Calculated properties

formula  space group  system  theory  result
Ti2Pd3Te8Se2  P3m1  neutral Ti-on-Pd antisite (site 3 of 3), 45-atom cell  HSEsol  electronic DOS in a window of about ±0.4 eV centered on the Fermi energy 0.385 states/eV per atom
ZrNiSi₂  Cmcm, orthorhombic  -  r2SCAN meta-GGA  calculated bandgap 0.00 eV
Zn₄Si₃GeAs₈  C2, monoclinic  -  r2SCAN meta-GGA  formation energy from the elements -0.22 eV/atom
Sn3Ge3Se5Te  P3m1  -  HSE06 hybrid DFT  calculated widest gap in the density of states around E_F 0.383 eV; calculated HOMO-LUMO energy gap ΔE_HL 0.383 eV